Computed values

rVV10 run on S3 Se7 Sn4 V1 [No. 156], Bi replacing Sn (site 2 of 4), 1 out of 12 (remark: doubtful: the cells may differ in a second way, such as a distortion that only some of them made, so their differences needn't come from the stated change) finished: net spin magnetisation per cell = 3.393 Bohr magnetons
DFT (r2SCAN) run on O6 Ta1 Ti2 [No. 136], (001) surface plane, t_film = 8.9 Å finished: computed electronic band gap = 0.50 eV
mBEEF run on Al1 O8 W3 [No. 2] finished: N(E) within ~0.4 eV of EF = 0.329 states/eV per atom
DFT-LDA run on NbMn2S6 [C2/m] finished: N(E) within ~0.2 eV of EF = 0.489 states/eV per atom, spin polarization near the Fermi level = -60.02 %, largest local magnetic moment (spin contribution) = 2.424 Bohr magnetons